DFT results

r2SCAN run on Cu5AuGa2 in I4/mmm finished: mean Bader basin volume (Cu) = 12.1 Å³, mean Bader basin volume (Au) = 18.1 Å³, mean Bader basin volume (Ga) = 13.0 Å³
r2SCAN run on hexagonal Hf6NiBi2 in P-62m finished: mean Bader basin volume (Hf) = 18.4 Å³, mean Bader basin volume (Ni) = 20.2 Å³, mean Bader basin volume (Bi) = 30.7 Å³
r2SCAN run on Mn4PdS8 in C2/m finished: mean Bader basin volume (Mn) = 9.3 Å³, mean Bader basin volume (Pd) = 15.6 Å³, mean Bader basin volume (S) = 22.4 Å³
r2SCAN run on Y4ZrPd15 in P4/mmm finished: mean Bader basin volume (Y) = 13.2 Å³, mean Bader basin volume (Zr) = 12.6 Å³, mean Bader basin volume (Pd) = 18.2 Å³
r2SCAN+rVV10 run on monoclinic TaTe3 in P2_1/m finished: mean Bader basin volume (Ta) = 15.3 Å³, mean Bader basin volume (Te) = 31.7 Å³
r2SCAN run on rhombohedral SrCu4As2 in R-3m finished: mean Bader basin volume (Sr) = 18.7 Å³, mean Bader basin volume (Cu) = 12.9 Å³, mean Bader basin volume (As) = 23.7 Å³
r2SCAN+U run on monoclinic K2SrPuO4 in P2/m finished: mean Bader basin volume (K) = 19.6 Å³, mean Bader basin volume (Sr) = 16.9 Å³, mean Bader basin volume (Pu) = 17.0 Å³, mean Bader basin volume (O) = 16.6 Å³
r2SCAN run on Mg4Rh5Sn in P4/mmm finished: mean Bader basin volume (Mg) = 5.2 Å³, mean Bader basin volume (Rh) = 23.2 Å³, mean Bader basin volume (Sn) = 14.9 Å³
r2SCAN+rVV10 run on monoclinic C12H22N2O3S in Pc finished: mean Bader basin volume (C) = 9.8 Å³, mean Bader basin volume (H) = 6.0 Å³, mean Bader basin volume (O) = 17.3 Å³, mean Bader basin volume (N) = 13.8 Å³, mean Bader basin volume (S) = 5.2 Å³
r2SCAN+rVV10 run on triclinic Ag2PbAuCl6 in P-1 finished: mean Bader basin volume (Ag) = 20.4 Å³, mean Bader basin volume (Pb) = 24.2 Å³, mean Bader basin volume (Au) = 20.5 Å³, mean Bader basin volume (Cl) = 28.7 Å³
r2SCAN run on Tc3NiP4 in Pm finished: mean Bader basin volume (Tc) = 13.3 Å³, mean Bader basin volume (Ni) = 10.2 Å³, mean Bader basin volume (P) = 13.9 Å³
r2SCAN run on Ti6Pt7Ga16 in Fm-3m finished: mean Bader basin volume (Ti) = 12.3 Å³, mean Bader basin volume (Pt) = 22.4 Å³, mean Bader basin volume (Ga) = 14.2 Å³